Crystal & Space group & Theory & Result \\
\hline
Nd$_5$Co$_2$O$_{12}$ & C2/m & hybrid DFT (HSE06) & modulus of elasticity (HSE06) 180 GPa; shear modulus (HSE06) 69 GPa; bulk modulus K at the HSE06 level 153 GPa; ratio of Young's modulus to density 27.5 GPa cm³/g \\
double perovskite NaLa$_2$RuO$_6$ & - & DFT (r2SCAN) & magnetic moment per atom 0.0 μ_B/atom \\